DFT results

Calculations on a vacancy of Ga in zinc-blende GaAs in F-43m (charge -1, spin 1, about C3v symmetry, nucleus: As with 3 Ga at 2.44 to 2.46 Å, with the most spin, mean of 3 alike) with r²SCAN on HSE06 geometries (remark: probably depends on the cell's size; the isotropic part lacks core polarization; in a test radical the isotropic part was over 25% off the all-electron value) yield a ⁷⁵As isotropic hfcc of 182 MHz and a ⁷⁵As dipolar hyperfine coupling A_dip (A∥ = A_iso + 2A_dip) of 52.4 MHz.